First-principles data

When Ag on Cd's site next to P on Te's site in zinc-blende CdTe (F-43m) (charge +2, atom: Ag with 1 P at 2.33 Å and 1 Te at 2.59 Å, part of the defect) is calculated with HSE06 ΔSCF on r2SCAN geometries (remark: such values missed their lab check, which had only other elements), the Ag 3d core-level binding energy shift relative to substitutional Ag on the Cd site in charge state -1 is 1.45 eV.